{"compound": "V2TaNbO8", "space_group": "Cmm2", "system": "spins ferromagnetic", "method": "DFT-PBEsol", "cell volume per atom [A^3/atom]": 10.8}
{"compound": "Sr2Al2Te5", "space_group": "P-3m1", "system": "on the lattice of Ca2Al2Te5", "method": "optB88-vdW", "calculated direct band gap [eV]": 0.323}